Calculated properties

With r²SCAN, we obtain for Pt2Au (01-12) (#164) a surface energy γ of 1.45 J m-2.

With r²SCAN+rVV10, we obtain for Sb3TeS6 (102) (#11) (remark: perhaps lowered by a distortion) a surface energy γ of 0.25 J m-2.

Calculations on L12 ScIr3 (221) with r²SCAN+rVV10 yield a surface energy γ of 2.81 J m-2.

Calculations on ordered Mg0.5Hg0.5Se (101) (#122) with r²SCAN yield a surface energy γ of 0.44 J m-2.

With r²SCAN+rVV10, we obtain for CNSOF5 (011) (#62) a surface energy γ of 0.10 J m-2.

Calculations on ordered BeCdSn2Sb0.125P3.875 (01-1) (#1) with r²SCAN yield a surface energy γ of 0.78 J m-2.

Calculations on SrCaSn (101) (#62) with r²SCAN yield a surface energy γ of 0.69 J m-2.

Calculations on the (010) surface of LiScSiO4 (Pnma) with r²SCAN yield a surface energy γ of 1.12 J m-2.

With r²SCAN+rVV10, we obtain for Ag3BiTe4 (1-10) (#2) a surface energy γ of 0.42 J m-2.

With r²SCAN, we obtain for the (01-15) surface of Lu2ScNi9 (R3m) a surface energy γ of 2.12 J m-2.

Calculations on Pb2WO5 (310) (#12) with r²SCAN+rVV10 yield a surface energy γ of 0.48 J m-2.

Calculations on AuAl31Bi16Sb16 (30-1) (#5) with r²SCAN+rVV10 yield a surface energy γ of 0.66 J m-2.

Calculations on SmPtCd (11-21) (#189) with r²SCAN yield a surface energy γ of 1.05 J m-2.

With r²SCAN, we obtain for Zr3BiN (130) (#63) a surface energy γ of 0.97 J m-2.

With r²SCAN+rVV10, we obtain for the (110) surface of Ba8IrO2 (C2/m) a surface energy γ of 0.30 J m-2.

Calculations on the (001) surface of MgAg2Au (I4/mmm) with r²SCAN yield a surface energy γ of 1.00 J m-2.

Calculations on AgGa2PSe2 (001) (#119) with r²SCAN+rVV10 yield a surface energy γ of 0.51 J m-2.

With PBEsol, we obtain for the (133) surface of MgNiIn (Fddd) (no spin) a surface energy γ of 1.18 J m-2.

With r²SCAN+rVV10, we obtain for Cu2ZnSiTeS3 (001) (#8) (remark: may be polar) a surface energy γ of 1.10 J m-2.

With r²SCAN, we obtain for CsCl-type YIn (110) a surface energy γ of 0.93 J m-2.

With r²SCAN+rVV10, we obtain for Ca2NCl (10-14) (#166) a surface energy γ of 0.71 J m-2.

Calculations on NdFeRu (011) (#74) with r²SCAN+rVV10 yield a surface energy γ of 1.80 J m-2.

With r²SCAN+rVV10, we obtain for GdPt (001) (#62) a surface energy γ of 1.44 J m-2.

Calculations on BiSe2 (10-14) (#166) with r²SCAN+D4 yield a surface energy γ of 0.18 J m-2.

With r²SCAN, we obtain for the (0001) surface of MoNi15Si24 (P3m1) (no spin) a surface energy γ of 1.71 J m-2.

Calculations on ordered GaSb0.125As0.875 (100) (#216) with r²SCAN yield a surface energy γ of 0.88 J m-2.

With r²SCAN+rVV10, we obtain for ordered In0.125Ga0.875Sb (311) (#216) a surface energy γ of 0.72 J m-2.

With r²SCAN, we obtain for BaNiAl4 (130) (#63) (spin-unpolarized) (remark: perhaps lowered by a distortion) a surface energy γ of 0.65 J m-2.

Calculations on Hf3GaN (010) (#63) with r²SCAN yield a surface energy γ of 2.23 J m-2.

With r²SCAN+rVV10, we obtain for the (120) surface of LiGaS2 (Pna21) a surface energy γ of 0.67 J m-2.

Calculations on the (42-1) surface of Gd2MoO6 (C2/c) with r²SCAN yield a surface energy γ of 0.83 J m-2.

Calculations on Zr9O2N4 (11-26) (#165) with PBEsol yield a surface energy γ of 2.21 J m-2.